ωB97M-V/C-PCM//B3LYP-D4 gives aqueous-phase scission of the silicon–germanium bond in Si(GeH3)(OH)2-GeH3 (a molecular model for SiGe) by HF (explicit solvation by 4 further H2O, 1 mol dm⁻³ etchant, by an associative mechanism) (remark: this method missed its lab check; the change with temperature is unreliable; ωB97M-V's barriers for Ge and SiGe are far above those from measured etch rates) a log10 of the Eyring rate per bond in s⁻¹ (80 °C, 1 mol/L of etchant) of 1.8.